DFT results

We ran r²SCAN+rVV10 on an isolated Co adatom on Cu(100) whose top layer contains Si at a fraction of 1/4 (remark: the added element's arrangement is assumed) and found that its shortest distance to an Cu atom at the transition state of the lowest-barrier hop is 2.31 Å, its transition-state height above the clean surface's topmost atom, for the lowest-barrier hop is 1.81 Å, its atoms-in-molecules (AIM) charge at the saddle point of the minimum-barrier hop is 0.21 e and its adatom local spin magnetic moment, magnitude, by Hirshfeld analysis at the saddle of the minimum-barrier hop is 2.18 μ_B.